First-principles data

1. ordered Mg$_{0.25}$Cd$_{0.25}$Hg$_{0.25}$Zn$_{0.25}$Te (Pm): LDA hole eff. mass (directional harmonic avg.) 0.130 mₑ
2. Sr$_2$AlAsO$_6$ (Fm-3m): LDA+U (remark: doubtful) hole eff. mass (directional harmonic avg.) 0.917 mₑ